Computed values

a shorted capacitor of polar (Pca21) Hf0.5Zr0.5O2 (001) between Si-ended CoSi2(001) electrodes, 8 cation planes thick, ordered alloy, fluorite-type CoSi2 strained to fit the film, abrupt single-domain model, polarization counted from cubic fluorite, with 1/2 O removed for each outermost cation at its top interface, polarized away from the top interface by PBEsol on r2SCAN+rVV10 geometries (remark: not checked against measurements; the electrode is strained by up to 5.1%; includes any change in the interface's reconstruction) => uncorrected oxygen removal energy at the stoichiometric interface with respect to O2 at 0 K 4.22 eV per O removed
IrO2/o-Hf0.5Zr0.5O2/IrO2 stack in short circuit ((001)-oriented Pca2_1 film, O-terminated (100) electrodes), 8 cation planes thick, ordered alloy, rutile IrO2 strained to fit the film, abrupt single-domain model, polarization counted from cubic fluorite, with 1 O removed for each outermost cation at its top interface, polarized toward the top interface by PBEsol on r2SCAN+rVV10 geometries (remark: not checked against measurements; some inner layers became tetragonal or distorted; an electrode reconstructed; the reference film became distorted at an interface; includes any change in the interface's reconstruction) => uncorrected oxygen removal energy at the stoichiometric interface with respect to O2 at 0 K 3.46 eV per O removed
ferroelectric Pca2_1 ZrO2(001) film sandwiched between W(110) electrodes under short-circuit conditions, 8 cation planes thick, bcc W strained to fit the film, abrupt single-domain model, polarization counted from cubic fluorite, with 1/2 O removed for each outermost cation at its top interface, polarized away from the top interface by RPBE on r2SCAN+rVV10 geometries (remark: not checked against measurements; includes any change in the interface's reconstruction) => uncorrected oxygen removal energy at the stoichiometric interface with respect to O2 at 0 K 3.51 eV per O removed